Computed values

Task: estimate the binary-encounter-Bethe (BEB) theory on G0W0 levels//ωB97X-D3(BJ) result for gaseous W(NtBu)(NMe2) (name: (tert-butylimido)(dimethylamido)tungsten) (remark: not checked against measurements; a ground state's spin is unsure).
Answer: maximum total electron-impact ionization cross section 29.8 Å² and electron energy E_max at peak ionization cross section 70 eV

Q: What does binary-encounter-Bethe (BEB) theory on Hartree-Fock orbitals with an ωB97M-V threshold give for gaseous GeH2(CF3) (name: dihydrido(trifluoromethyl)germanium) (remark: this method missed its lab check)?
A: The maximum total electron-impact ionization cross section is 7.83 Å².

Task: estimate the binary-encounter-Bethe (BEB) theory on G0W0 levels//ωB97X-D3(BJ) result for gaseous TiCl4(NCMe) (name: (acetonitrile)tetrachlorotitanium) (remark: not checked against measurements).
Answer: maximum total electron-impact ionization cross section 24.1 Å² and electron energy E_max at peak ionization cross section 71 eV

Q: What does binary-encounter-Bethe (BEB) theory on G0W0 levels//ωB97X-D3(BJ) give for gaseous Ru(Me-amd)(CO) (name: carbonyl(N,N'-dimethylacetamidinato)ruthenium) (remark: not checked against measurements)?
A: The maximum total electron-impact ionization cross section is 26.9 Å² and the electron energy E_max at peak ionization cross section is 74 eV.

Task: estimate the binary-encounter-Bethe (BEB) theory on G0W0 levels//ωB97X-D3(BJ) result for gaseous Ga(SiMe3)Cl2 (name: dichloro(trimethylsilyl)gallium) (remark: this method missed its lab check).
Answer: maximum total electron-impact ionization cross section 22.6 Å²

Q: What does binary-encounter-Bethe (BEB) theory on G0W0 levels//ωB97X-D3(BJ) give for gaseous Ge(OEt)2 (name: diethoxogermanium) (remark: this method missed its lab check)?
A: The maximum total electron-impact ionization cross section is 18.8 Å².

Task: estimate the binary-encounter-Bethe (BEB) theory on Hartree-Fock orbitals with an ωB97M-V threshold result for gaseous BiO (name: bismuth monoxide) (remark: this method missed its lab check).
Answer: maximum total electron-impact ionization cross section 6.07 Å²

Task: estimate the binary-encounter-Bethe (BEB) theory on G0W0 levels//ωB97X-D3(BJ) result for gaseous TaCl5(AsH3) (name: (arsine)pentachlorotantalum) (remark: not checked against measurements).
Answer: maximum total electron-impact ionization cross section 27.1 Å² and electron energy E_max at peak ionization cross section 66 eV

Task: estimate the binary-encounter-Bethe (BEB) theory on Hartree-Fock orbitals with an ωB97M-V threshold result for gaseous BiOF (name: fluorooxobismuth) (remark: this method missed its lab check).
Answer: maximum total electron-impact ionization cross section 6.54 Å²

Q: What does binary-encounter-Bethe (BEB) theory on G0W0 levels//ωB97X-D3(BJ) give for gaseous MnOF (name: fluorooxomanganese) (remark: not checked against measurements; spin-contaminated)?
A: The maximum total electron-impact ionization cross section is 6.39 Å² and the electron energy E_max at peak ionization cross section is 108 eV.

Q: What does binary-encounter-Bethe (BEB) theory on G0W0 levels//ωB97X-D3(BJ) give for gaseous Si(allyl)Me3 (name: (allyl)trimethylsilane) (remark: this method missed its lab check)?
A: The maximum total electron-impact ionization cross section is 21.4 Å².

Q: What does binary-encounter-Bethe (BEB) theory on G0W0 levels//ωB97X-D3(BJ) give for gaseous NbF5(NHMe2) (name: (dimethylamine)pentafluoroniobium) (remark: not checked against measurements)?
A: The maximum total electron-impact ionization cross section is 17.7 Å² and the electron energy E_max at peak ionization cross section is 100 eV.

Q: What does binary-encounter-Bethe (BEB) theory on G0W0 levels//ωB97X-D3(BJ) give for gaseous PdH2 (name: palladium dihydride) (remark: not checked against measurements; a species has a lower, rearranged form)?
A: The maximum total electron-impact ionization cross section is 7.22 Å² and the electron energy E_max at peak ionization cross section is 77 eV.

Q: What does binary-encounter-Bethe (BEB) theory on Hartree-Fock orbitals with an ωB97M-V threshold give for gaseous Bi(OMe) (name: methoxobismuth) (remark: this method missed its lab check)?
A: The maximum total electron-impact ionization cross section is 9.13 Å².

Task: estimate the binary-encounter-Bethe (BEB) theory on Hartree-Fock orbitals with an ωB97M-V threshold result for gaseous AsHMe2 (name: dimethylarsine) (remark: this method missed its lab check).
Answer: maximum total electron-impact ionization cross section 10.4 Å²

Q: What does binary-encounter-Bethe (BEB) theory on Hartree-Fock orbitals with an ωB97M-V threshold give for gaseous Te(tBu)Cl (name: (tert-butyl)chlorotellurium) (remark: this method missed its lab check)?
A: The maximum total electron-impact ionization cross section is 18.6 Å².

Q: What does binary-encounter-Bethe (BEB) theory on Hartree-Fock orbitals with an ωB97M-V threshold give for gaseous Te(CF3)2 (name: bis(trifluoromethyl)tellurium) (remark: this method missed its lab check)?
A: The maximum total electron-impact ionization cross section is 12.0 Å².

Task: estimate the binary-encounter-Bethe (BEB) theory on Hartree-Fock orbitals with an ωB97M-V threshold result for gaseous GaHMeCl (name: chlorohydrido(methyl)gallium) (remark: this method missed its lab check).
Answer: maximum total electron-impact ionization cross section 9.39 Å²

Q: What does binary-encounter-Bethe (BEB) theory on G0W0 levels//ωB97X-D3(BJ) give for gaseous SiH2(NEt2) (name: (diethylamido)dihydridosilicon) (remark: this method missed its lab check)?
A: The maximum total electron-impact ionization cross section is 18.6 Å².

Q: What does binary-encounter-Bethe (BEB) theory on Hartree-Fock orbitals with an ωB97M-V threshold give for gaseous InH2(OMe) (name: dihydrido(methoxo)indium) (remark: this method missed its lab check)?
A: The maximum total electron-impact ionization cross section is 9.28 Å².

Q: What does binary-encounter-Bethe (BEB) theory on Hartree-Fock orbitals with an ωB97M-V threshold give for gaseous InH2(PH3) (name: dihydrido(phosphine)indium) (remark: this method missed its lab check)?
A: The maximum total electron-impact ionization cross section is 10.1 Å².

Q: What does binary-encounter-Bethe (BEB) theory on Hartree-Fock orbitals with an ωB97M-V threshold give for gaseous As(SiH3)3 (name: tris(silyl)arsine) (remark: this method missed its lab check)?
A: The maximum total electron-impact ionization cross section is 17.0 Å².

Task: estimate the binary-encounter-Bethe (BEB) theory on G0W0 levels//ωB97X-D3(BJ) result for gaseous Ti(NMe2)3 (name: tris(dimethylamido)titanium) (remark: not checked against measurements).
Answer: maximum total electron-impact ionization cross section 31.2 Å² and electron energy E_max at peak ionization cross section 73 eV

Task: estimate the binary-encounter-Bethe (BEB) theory on G0W0 levels//ωB97X-D3(BJ) result for gaseous BMe2(SiCl3) (name: dimethyl(trichlorosilyl)borane) (remark: this method missed its lab check).
Answer: maximum total electron-impact ionization cross section 21.4 Å²